tetragonal PbTiO3 (space group P4mm, No. 99) was studied in LDA (remark: doubtful: it includes the strain energy of another functional's geometry), where its energy relative to the Pm-3m phase equals -15.06 meV per atom. Within PBE, rhombohedral AlF3 is found to have an energy relative to the Pm-3m phase of -0.79 meV per atom.